amorphous InGaZnO4 of low density (5.24 g/cm³), O atom (bonded to 3 In and 1 Ga; to 2 In and 1 Ga without the defect; 2.63 Å from the defect) at an O vacancy holding one H (charge -1; as H on metal; the missing O was bonded to 2 In and 1 Ga; nearest metals Ga at 1.8 Å, In at 2.2 Å, In at 2.5 Å, Ga at 3.2 Å and In at 3.5 Å)
functional: r2SCAN meta-GGA
remark: such values missed their lab check; a learned potential made the glass; metals trap two of the electrons, and in HSE06 such forms are almost never as stable as charge +1; includes a lasting rearrangement of the glass
¹⁷O C_Q: 3.41 MHz
electric field gradient asymmetry parameter: 0.73

Cl-covered Si(001)-2×1, reaction SiCl2(g) + Cl* → SiCl3* (insertion in a surface bond) at a surface Ge atom next to Si, 2.36 nm² cell
functional: ωB97M-V//r²SCAN+rVV10 with a CCSD(T) cluster correction
remark: not checked against measurements
precursor-state adsorption energy before reaction (negative = bound): -0.31 eV
product energy referenced to the separated reactants: -2.03 eV

reaction RuO(dmbd)* → RuO* + dmbd* on Ru(0001), dmbd: 2,3-dimethylbutadiene
functional: harmonic transition-state theory on rev-vdW-DF2
remark: this method missed its lab check on barriers; the barrier may be too low, as DFT didn't follow the whole path; DFT didn't follow the whole path; an earlier saddle may be higher
log10 of the forward rate constant in s⁻¹ at 200 °C: 4.6
log10 of the forward rate constant in s⁻¹ at 300 °C: 5.8
log10 of the forward rate constant in s⁻¹ at 400 °C: 6.6
log₁₀(k_−1/s⁻¹), reverse step, per site with θ = 1 for each reacting adsorbate, T = 300 °C: 3.6

gas-phase dissociative electron attachment e⁻ + SiCl3(NHMe) → SiCl3⁻ + NHMe
functional: r²SCAN-D4//ωB97X-D3(BJ)
remark: not checked against measurements
thermodynamic energy threshold E_thr at 0 K: 1.39 eV

gas-phase dissociation CoCp(CO)(N2)⁺ → CoCp(N2) + CO⁺
functional: ωB97M-V//ωB97X-D3(BJ)
remark: not checked against measurements; the double hybrid and the other functionals disagree
fragmentation energy at 0 K: 8.66 eV

defect complex of an oxygen vacancy and an added nitrogen atom near the a-HfO₂/a-InGa₃Zn₂O₈ heterointerface, within non-crystalline HfO₂, 2.0 Å from interface no. 1
functional: r2SCAN meta-GGA
remark: one site in one model; shallow levels aren't counted; includes a wider rearrangement of the stack
charge state stable throughout the band gap of amorphous InGa₃Zn₂O₈: 4 e

gaseous AlH(nBu), name: butylhydridoaluminium
functional: ωB97X-D3(BJ)
zero-point energy correction: 3.498 eV

interstitial O at the 180° domain wall on (010) in polar orthorhombic (Pca21) Hf0.5Zr0.5O2, Pbca-like wall with tetragonal mode reversed and polar layers in registry, layered cation order along c, q = -2, defect at (0, 0, 0.5) in the nonpolar parent cell, one defect per 53 Å² of wall, wall motion with O passing through the cation plane
functional: r²SCAN on r²SCAN+rVV10 geometries
remark: not checked against measurements
E_b of the pristine domain wall (same wall area): 0.774 eV

AsH₂⁺ + NH₂ + 2e⁻ channel in electron ionization of gas-phase AsH₂(NH₂)
functional: PBE0-D3(BJ)//ωB97X-D3(BJ)
remark: not checked against measurements
thermodynamic energy threshold E_thr at 0 K: 12.13 eV

amorphous In-Ga-Zn oxide (In:Ga:Zn = 4:2:3), O atom (bonded to 3 In; 3.10 Å from the defect) at an O vacancy holding two H (charge 0; as two H on metals; the missing O was bonded to 3 In; nearest metals In at 1.9 Å, In at 2.2 Å, In at 2.3 Å, Zn at 2.9 Å and Zn at 3.2 Å)
functional: HSE06 on r²SCAN geometries
remark: such values missed their lab check; a learned potential made the glass; the sign means little, as η is near 1
¹⁷O C_Q: 3.84 MHz

a-InGaZnO (In:Ga:Zn = 1:1:2), Ga atom (bonded to 4 O; 3.16 Å from the defect) at interstitial H (charge +1; as a hydroxyl; nearest metals Ga at 2.4 Å, Zn at 2.6 Å, Zn at 2.8 Å, Ga at 2.8 Å and In at 3.0 Å)
functional: r2SCAN meta-GGA
remark: such values missed their lab check; a learned potential made the glass
⁷¹Ga quadrupolar coupling constant C_Q: -18.2 MHz
electric field gradient asymmetry parameter: 0.73

*Al(C₂H₅)₃ + *RuCl₄ → *Al(C₂H₅)₃Cl + *RuCl₃ on Al-terminated RuAl(100)
functional: harmonic transition-state theory on optB88-vdW//rev-vdW-DF2
remark: the same calculation in rev-vdW-DF2 missed its lab check on barriers; close to its periodic image, so may depend on the cell's size; only an estimate, as no saddle converged
200 °C forward rate constant per site at unit coverages, log10(k/s⁻¹): 9.6
300 °C forward rate constant per site at unit coverages, log10(k/s⁻¹): 10.1
400 °C forward rate constant per site at unit coverages, log10(k/s⁻¹): 10.5

Yb_Al at the 180° (101̄0) domain wall in wurtzite AlN, zigzag inversion domain boundary (IDB*), charge state q = 0, one defect per 93 Å² of wall
functional: r²SCAN+rVV10
remark: not checked against measurements
defect binding energy at the domain wall, where positive values favor binding: 0.038 eV
unsigned energy difference of the defect between the two domains: 0.000 eV

β-Mo₂N(001) surface reaction MoNI(ad) + H(ad) → MoN(ad) + HI(ad) (Mo/N termination)
functional: rev-vdW-DF2
remark: this method missed its lab check; only an estimate, as no saddle converged
E_TS − E_IS, with the reactants adsorbed separately as the initial state: 2.55 eV

alpha-quartz silicon(IV) oxide, Ge incorporated on the Si sublattice paired with H at an interstitial site (Ge_{Si}–Hᵢ), charge +1, atom: O with 1 H at 1.00 Å, 1 Si at 1.73 Å and 1 Ge at 1.89 Å, 1.0 Å from the defect
functional: r2SCAN meta-GGA
ground-state q_Bader(O): -1.43 e
Bader charge difference Δq of O (defective minus pristine crystal): 0.20 e

wurtzite GaN with Mg on 12.5% of the cation sites and compensating vacancies on 4.17% of the N sites, cell and ions relaxed to zero stress, single Ga₄₂Mg₆N₄₆ SQS cell
functional: r²SCAN+rVV10
remark: not checked against measurements
static dielectric tensor component ε_11 = ε_22 at constant strain (3 ∥ c): 9.98
static dielectric tensor component ε_33 at fixed strain: 11.10